Q: What does r²SCAN+rVV10 give for Cs₂Hg₂GeBr₄ [I4/mmm]?
A: The magnitude of C_Q(Ge) is 51.1 MHz, the Ge NQR frequency ν_NQR (highest line) is 8.51 MHz, the principal component of the electric field gradient at the bromine site is 17.8 ×10²¹ V/m², the η_Q(Br) is 0.01, the magnitude of C_Q(Br) is 133 MHz and the Br NQR frequency ν_NQR (highest line) is 66.4 MHz.

Task: estimate the r²SCAN+rVV10 result for Sr₅As₃H [P6₃/mcm].
Answer: magnitude of C_Q(H) 0.0032 MHz and H NQR frequency ν_NQR (highest line) 0.0024 MHz

Task: estimate the r²SCAN+rVV10 result for the barium strontium palladium antimonide Ba₂SrPd₄Sb₃ [P4̄m2].
Answer: magnitude of C_Q(Sr) 81.3 MHz and Sr NQR frequency ν_NQR (highest line) 13.5 MHz

Task: estimate the r²SCAN result for the La-Mg-Zn compound LaMg₆Zn₂ [P4/mmm].
Answer: magnitude of C_Q(Zn) 4.25 MHz and Zn NQR frequency ν_NQR (highest line) 1.28 MHz

Q: What does r²SCAN give for the Zr-Pd-Zn compound Zr₃Pd₂Zn [P4/mmm]?
A: The magnitude of C_Q(Zn) is 3.93 MHz and the Zn NQR frequency ν_NQR (highest line) is 1.18 MHz.

Q: What does r²SCAN+rVV10 give for KInSiSe₂S [C2/m]?
A: The magnitude of C_Q(In) is 135 MHz, the In NQR frequency ν_NQR (highest line) is 22.5 MHz, the principal component of the electric field gradient at the silicon site is 1.91 ×10²¹ V/m², the η_Q(Si) is 0.71, the principal component of the electric field gradient at the sulfur site is -11.3 ×10²¹ V/m² and the η_Q(S) is 0.70.

Task: estimate the r²SCAN result for the scandium zirconium germanide ScZrGe₂ [P2/c].
Answer: magnitude of C_Q(Zr) 4.20 MHz and Zr NQR frequency ν_NQR (highest line) 1.22 MHz

Task: estimate the r²SCAN result for LaPdCuGa [R3m].
Answer: magnitude of C_Q(Pd) 195 MHz, Pd NQR frequency ν_NQR (highest line) 58.6 MHz, principal component of the electric field gradient at the copper site 6.73 ×10²¹ V/m², η_Q(Cu) 0.00, magnitude of C_Q(Cu) 35.8 MHz and Cu NQR frequency ν_NQR (highest line) 17.9 MHz

Task: estimate the r²SCAN result for the magnesium gallium aluminum germanide MgGaAlGe [R3m].
Answer: magnitude of C_Q(Ga) 16.4 MHz, Ga NQR frequency ν_NQR (highest line) 8.18 MHz, principal component of the electric field gradient at the aluminum site 0.65 ×10²¹ V/m², η_Q(Al) 0.00, magnitude of C_Q(Al) 2.31 MHz and Al NQR frequency ν_NQR (highest line) 0.692 MHz

Q: What does r²SCAN give for the Zr-Ni-Ir-Al compound Zr₃NiIr₂Al₃ [P6̄2m]?
A: The magnitude of C_Q(Ni) is 10.8 MHz, the Ni NQR frequency ν_NQR (highest line) is 5.38 MHz, the principal component of the electric field gradient at the aluminum site is 0.89 ×10²¹ V/m², the η_Q(Al) is 0.52, the magnitude of C_Q(Al) is 3.16 MHz and the Al NQR frequency ν_NQR (highest line) is 0.904 MHz.

Task: estimate the r²SCAN+U result for the magnesium vanadium oxide Mg₄VO₅ [I4/m].
Answer: magnitude of C_Q(V) 1.29 MHz and V NQR frequency ν_NQR (highest line) 0.276 MHz

Q: What does r²SCAN give for YBi(BO3)2 [R-3]?
A: The magnitude of C_Q(O) is 3.61 MHz and the O NQR frequency ν_NQR (highest line) is 0.993 MHz.

Q: What does r²SCAN give for the Ba-Sr-Al compound Ba₂SrAl [P4/mmm]?
A: The magnitude of C_Q(Sr) is 14.6 MHz, the Sr NQR frequency ν_NQR (highest line) is 2.43 MHz, the principal component of the electric field gradient at the aluminum site is -0.48 ×10²¹ V/m², the η_Q(Al) is 0.00, the magnitude of C_Q(Al) is 1.69 MHz and the Al NQR frequency ν_NQR (highest line) is 0.506 MHz.

Q: What does r²SCAN give for the Mg-V-Ru compound MgV₂Ru₃ [P4/mmm]?
A: The magnitude of C_Q(V) is 2.00 MHz and the V NQR frequency ν_NQR (highest line) is 0.428 MHz.

Task: estimate the r²SCAN+U result for Rb₂Co(SO₄)₂·6H₂O [P2₁/c].
Answer: magnitude of C_Q(Co) 108 MHz, Co NQR frequency ν_NQR (highest line) 23.2 MHz, principal component of the electric field gradient at the sulfur site -0.69 ×10²¹ V/m², η_Q(S) 0.66, magnitude of C_Q(S) 1.16 MHz and S NQR frequency ν_NQR (highest line) 0.620 MHz

Q: What does r²SCAN give for Pb3AlF9·H2O [P-1]?
A: The magnitude of C_Q(O) is 7.55 MHz and the O NQR frequency ν_NQR (highest line) is 2.04 MHz.

Task: estimate the r²SCAN result for the barium palladium nitride BaPdN [P4₂/mmc].
Answer: magnitude of C_Q(N) 0.331 MHz and N NQR frequency ν_NQR (highest line) 0.287 MHz

Task: estimate the r²SCAN result for Mg3NiRh2Sn3 [P-62m].
Answer: magnitude of C_Q(Ni) 18.6 MHz, Ni NQR frequency ν_NQR (highest line) 9.28 MHz, principal component of the electric field gradient at the rhodium site 1.40 ×10²¹ V/m², η_Q(Rh) 0.00, principal component of the electric field gradient at the tin site 12.9 ×10²¹ V/m² and η_Q(Sn) 0.23

Q: What does r²SCAN give for the strontium iridium antimonide SrIrSb [Pnma]?
A: The magnitude of C_Q(Sb) is 103 MHz and the Sb NQR frequency ν_NQR (highest line) is 30.6 MHz.

Q: What does r²SCAN give for the La-Ni-Pd-Ga compound La₂Ni₄PdGa₃ [P4̄m2]?
A: The magnitude of C_Q(Pd) is 20.6 MHz and the Pd NQR frequency ν_NQR (highest line) is 6.17 MHz.

Q: What does r²SCAN give for the lead protactinium tungsten oxide PbPaWO₆ [P3̄1c]?
A: The magnitude of C_Q(O) is 1.64 MHz and the O NQR frequency ν_NQR (highest line) is 0.475 MHz.

Task: estimate the r²SCAN result for the In-Ga-Sn compound In₂GaSn [P4/mmm].
Answer: magnitude of C_Q(Ga) 16.6 MHz, Ga NQR frequency ν_NQR (highest line) 8.30 MHz, principal component of the electric field gradient at the tin site 4.66 ×10²¹ V/m² and η_Q(Sn) 0.00

Q: What does r²SCAN give for the strontium cobalt silicide SrCo₂Si₂ [Cmcm]?
A: The magnitude of C_Q(Co) is 47.7 MHz, the Co NQR frequency ν_NQR (highest line) is 9.91 MHz, the principal component of the electric field gradient at the silicon site is 6.06 ×10²¹ V/m² and the η_Q(Si) is 0.59.

Task: estimate the r²SCAN+rVV10 result for the sodium lithium thallium bromide Na₃LiTl₄Br₈ [R3̄m].
Answer: magnitude of C_Q(Li) 0.011 MHz and Li NQR frequency ν_NQR (highest line) 0.005 MHz

Q: What does r²SCAN+U give for ZrTaVO6 [P42nm]?
A: The magnitude of C_Q(Ta) is 1057 MHz, the Ta NQR frequency ν_NQR (highest line) is 209 MHz, the principal component of the electric field gradient at the vanadium site is -8.07 ×10²¹ V/m², the η_Q(V) is 0.02, the magnitude of C_Q(V) is 10.2 MHz and the V NQR frequency ν_NQR (highest line) is 2.17 MHz.

Q: What does r²SCAN give for the Ca-Sc-Mg compound CaScMg [P4/nmm]?
A: The magnitude of C_Q(Sc) is 9.38 MHz, the Sc NQR frequency ν_NQR (highest line) is 2.01 MHz, the principal component of the electric field gradient at the magnesium site is -0.31 ×10²¹ V/m², the η_Q(Mg) is 0.00, the magnitude of C_Q(Mg) is 1.49 MHz and the Mg NQR frequency ν_NQR (highest line) is 0.447 MHz.

Task: estimate the r²SCAN result for the Cr-Ni-Pt compound CrNi₂Pt₈ [C2/m].
Answer: magnitude of C_Q(Ni) 18.0 MHz and Ni NQR frequency ν_NQR (highest line) 9.04 MHz

Task: estimate the r²SCAN result for the La-Pd-Zn compound La₂Pd₃Zn₂ [C2/m].
Answer: magnitude of C_Q(Zn) 18.1 MHz and Zn NQR frequency ν_NQR (highest line) 5.39 MHz

Q: What does r²SCAN give for the bismuth gallium titanium sulfide BiGaTi₂S₆ [P2₁/m]?
A: The magnitude of C_Q(Ga) is 12.2 MHz and the Ga NQR frequency ν_NQR (highest line) is 6.28 MHz.

Task: estimate the r²SCAN+rVV10 result for chalcopyrite lithium aluminum telluride.
Answer: magnitude of C_Q(Al) 0.437 MHz, Al NQR frequency ν_NQR (highest line) 0.131 MHz, principal component of the electric field gradient at the tellurium site -28.1 ×10²¹ V/m² and η_Q(Te) 0.83

Task: estimate the r²SCAN+rVV10 result for the calcium lanthanum copper selenide CaLaCuSe₃ [Cmcm].
Answer: magnitude of C_Q(La) 17.7 MHz, La NQR frequency ν_NQR (highest line) 3.67 MHz, principal component of the electric field gradient at the copper site -0.93 ×10²¹ V/m², η_Q(Cu) 0.73, magnitude of C_Q(Cu) 4.97 MHz and Cu NQR frequency ν_NQR (highest line) 2.70 MHz

Task: estimate the r²SCAN+rVV10 result for Na2ScInBr6 [R3].
Answer: magnitude of C_Q(In) 27.6 MHz and In NQR frequency ν_NQR (highest line) 4.59 MHz